DFT results

Crystal, Symmetry, System, Functional, Result, lab value
tetragonal Ca4Pd16Al4B, #123, no spin, r2SCAN meta-GGA, density ρ 8.38 g/cm^3; cohesive energy (E_coh) 4.57 eV per atom; DOS at EF 0.185 per eV per atom, -
orthorhombic Ba8Zr3Sb4O24, #65, -, r2SCAN meta-GGA, density ρ 6.51 g/cm^3; energy above the lowest-energy combination of other phases 14 meV atom⁻¹; cohesive energy (E_coh) 5.71 eV per atom, -
monoclinic Sr4Zr2TiO8Se2, #7, -, r2SCAN meta-GGA, density ρ 5.22 g/cm^3; energy above the lowest-energy combination of other phases 83 meV atom⁻¹; cohesive energy (E_coh) 6.21 eV per atom, -
trigonal Co3Au6Ge5, #162, -, r2SCAN meta-GGA, density ρ 12.54 g/cm^3; energy above the lowest-energy combination of other phases 116 meV atom⁻¹; cohesive energy (E_coh) 3.77 eV per atom; DOS at EF 0.34 per eV per atom, -
cubic WRu15Si16, #225, -, r2SCAN meta-GGA, density ρ 8.95 g/cm^3; energy above the lowest-energy combination of other phases 38 meV atom⁻¹; cohesive energy (E_coh) 6.13 eV per atom; DOS at EF 0.17 per eV per atom, -
Mo3GaSi5, P3221, -, r2SCAN meta-GGA, density ρ 6.76 g/cm^3; energy above the lowest-energy combination of other phases 20 meV atom⁻¹; cohesive energy (E_coh) 5.19 eV per atom; DOS at EF 0.27 per eV per atom, -
monoclinic Ba2Sr3O(O2)4, #12, -, r2SCAN meta-GGA, density ρ 5.15 g/cm^3; energy above the lowest-energy combination of other phases 33 meV atom⁻¹; cohesive energy (E_coh) 4.69 eV per atom, -
trigonal K6Mo2O9, #164, -, r2SCAN meta-GGA, density ρ 2.71 g/cm^3; energy above the lowest-energy combination of other phases 48 meV atom⁻¹; cohesive energy (E_coh) 4.55 eV per atom, -
K2CoTe3O12, R-3m, -, r²SCAN+U, density ρ 4.81 g/cm^3; energy above the lowest-energy combination of other phases -5 meV atom⁻¹, -
rhombohedral BaBeO2, #167, -, r2SCAN meta-GGA, density ρ 4.85 g/cm^3; energy above the lowest-energy combination of other phases 7 meV atom⁻¹; cohesive energy (E_coh) 5.77 eV per atom, -
tetragonal K2Ti2Si2O, #139, -, r2SCAN meta-GGA, density ρ 2.32 g/cm^3; cohesive energy (E_coh) 4.20 eV per atom; DOS at EF 0.676 per eV per atom, -
orthorhombic K4WTcSb2F24, #47, -, r2SCAN meta-GGA, density ρ 3.52 g/cm^3; energy above the lowest-energy combination of other phases 22 meV atom⁻¹; cohesive energy (E_coh) 4.15 eV per atom, -
zinc-blende lithium bromide, -, -, r²SCAN+rVV10, density ρ 2.95 g/cm^3; energy above the lowest-energy combination of other phases 16 meV atom⁻¹; cohesive energy (E_coh) 3.27 eV per atom, "LiBr (Fm-3m): cohesive energy = 149.7 kcal/mol (298 K); LiBr (NaCl structure, Fm-3m): density = 3.464 g/cm³"
orthorhombic MnFeAl12, #38, -, r2SCAN meta-GGA, density ρ 3.47 g/cm^3; energy above the lowest-energy combination of other phases 8 meV atom⁻¹; cohesive energy (E_coh) 3.77 eV per atom; DOS at EF 0.24 per eV per atom, -
orthorhombic LiSiAsTe, #29, -, r2SCAN meta-GGA, density ρ 3.92 g/cm^3; energy above the lowest-energy combination of other phases 46 meV atom⁻¹; cohesive energy (E_coh) 3.33 eV per atom, -
cubic ThOs4Sb12, #204, -, r²SCAN+rVV10, density ρ 10.10 g/cm^3; energy above the lowest-energy combination of other phases -14 meV atom⁻¹; cohesive energy (E_coh) 4.59 eV per atom, -
cubic cuprous phosphate, #218, -, r²SCAN+U, density ρ 5.46 g/cm^3; energy above the lowest-energy combination of other phases 86 meV atom⁻¹, -
monoclinic SrBiO3, #12, -, r2SCAN meta-GGA, density ρ 7.33 g/cm^3; energy above the lowest-energy combination of other phases 19 meV atom⁻¹; cohesive energy (E_coh) 4.50 eV per atom, -
tetragonal Ti6C2N, #136, -, r2SCAN meta-GGA, density ρ 4.68 g/cm^3; energy above the lowest-energy combination of other phases 4 meV atom⁻¹; cohesive energy (E_coh) 6.33 eV per atom; DOS at EF 0.57 per eV per atom, -
orthorhombic MgAl4GeN6, #31, -, r2SCAN meta-GGA, density ρ 3.70 g/cm^3; energy above the lowest-energy combination of other phases 11 meV atom⁻¹; cohesive energy (E_coh) 5.38 eV per atom, -
orthorhombic MgCdPN3, #33, -, r2SCAN meta-GGA, density ρ 4.93 g/cm^3; energy above the lowest-energy combination of other phases 36 meV atom⁻¹; cohesive energy (E_coh) 4.09 eV per atom, -
Ta9Si2B9, Cmmm, -, r2SCAN meta-GGA, density ρ 12.76 g/cm^3; energy above the lowest-energy combination of other phases 69 meV atom⁻¹; cohesive energy (E_coh) 7.56 eV per atom; DOS at EF 0.20 per eV per atom, -
orthorhombic Sm3AlO6, #36, -, r²SCAN+rVV10, density ρ 6.86 g/cm^3; energy above the lowest-energy combination of other phases 23 meV atom⁻¹, -
orthorhombic Rb3TaSe4, #31, -, r²SCAN+rVV10, density ρ 4.26 g/cm^3; energy above the lowest-energy combination of other phases 43 meV atom⁻¹; cohesive energy (E_coh) 4.01 eV per atom, -